First-principles data

monoclinic ZrO$_2$ (P2$_1$/c), Pd atom occupying a Zr lattice site (Pd$_{Zr}$), charge -3, spin 1/2, about C1 symmetry, nucleus: Zr with 7 O at 2.06 to 2.32 Å, 2.93 Å from the atom with the most spin by PBEsol on HSE06 geometries (remark: hardly checked against measurements for such a metal; the isotropic part lacks core polarization) => ⁹¹Zr anisotropic hyperfine coupling constant b (A∥ = a + 2b) -0.30 MHz
HfZrO4 (Pc), La on Zr's site next to N on O's site, polar orthorhombic phase, Hf and Zr in alternate (001) planes, charge +1, spin 1/2, on the O site with 2 Hf and 2 Zr at a mean 2.19 Å, about C1 symmetry, nucleus: Zr with 6 O at 1.97 to 2.25 Å and 1 N at 2.17 Å, 2.17 Å from the atom with the most spin by HSE06 (remark: the isotropic part lacks core polarization) => ⁹¹Zr anisotropic hyperfine coupling constant b (A∥ = a + 2b) 0.38 MHz